Calculated properties

With EAM (force field), we obtain for TaPt6Al [No. 123] a Hill-averaged shear modulus G_H of 43.01 GPa, a Hill Young's modulus E_H of 121.2 GPa, an elastic constant C11 of 246.8 GPa, an elastic constant C12 of 207.5 GPa, an elastic constant C13 of 204.2 GPa and an elastic constant C33 of 262.8 GPa.
Calculations on Hf4ZnSnN2 [No. 187] with SevenNet-l3i5 (machine-learned potential) yield a Hill-averaged shear modulus G_H of 56.75 GPa, a Hill Young's modulus E_H of 151.1 GPa, an elastic constant C11 of 233.6 GPa, an elastic constant C12 of 132.6 GPa, an elastic constant C13 of 102.7 GPa and an elastic constant C33 of 208.0 GPa.
With EAM (force field), we obtain for Mo3Ni [No. 223] a Hill-averaged shear modulus G_H of 94.09 GPa, a Hill Young's modulus E_H of 243.8 GPa, an elastic constant C11 of 384.3 GPa, an elastic constant C12 of 105.7 GPa, an elastic constant C44 of 72.01 GPa and a polycrystalline Poisson's ratio ν (Hill average) of 0.295.
With PET-OMat-S (machine-learned potential), we obtain for W3MoC2Si2 [No. 156] a Hill-averaged shear modulus G_H of 97.46 GPa, a Hill Young's modulus E_H of 256.7 GPa, an elastic constant C11 of 321.6 GPa, an elastic constant C12 of 159.4 GPa, an elastic constant C13 of 200.9 GPa and an elastic constant C33 of 347.8 GPa.
With PET-OMAD-S+D3(BJ) (machine-learned potential), we obtain for wurtz-stannite Ag2CdSiS4 a Hill-averaged shear modulus G_H of 16.38 GPa, a Hill Young's modulus E_H of 45.49 GPa, a polycrystalline Poisson's ratio ν (Hill average) of 0.389, a longitudinal wave velocity of the polycrystalline aggregate of 4.314 km/s, a S-wave velocity of the polycrystalline material of 1.840 km/s and a Debye temperature from elastic constants of 225.2 K.
With DFT-r2SCAN, we obtain for PbSn2Se3 [No. 164] a Hill-averaged shear modulus G_H of 31.08 GPa, a Hill Young's modulus E_H of 77.71 GPa, an elastic constant C11 of 90.77 GPa, an elastic constant C12 of 25.29 GPa, an elastic constant C13 of 39.02 GPa and an elastic constant C33 of 78.36 GPa.
Calculations on Ti5NbC3N3 [No. 156] with PET-MAD-S 1.6 (machine-learned potential) yield a Hill-averaged shear modulus G_H of 169.1 GPa, a Hill Young's modulus E_H of 418.5 GPa, an elastic constant C11 of 477.4 GPa, an elastic constant C12 of 145.8 GPa, an elastic constant C13 of 169.4 GPa and an elastic constant C33 of 468.4 GPa.
With PET-OMat-S (machine-learned potential), we obtain for AgGePSe [No. 160] a Hill-averaged shear modulus G_H of 17.28 GPa, a Hill Young's modulus E_H of 46.89 GPa, an elastic constant C11 of 65.68 GPa, an elastic constant C12 of 37.62 GPa, an elastic constant C13 of 47.67 GPa and an elastic constant C33 of 119.8 GPa.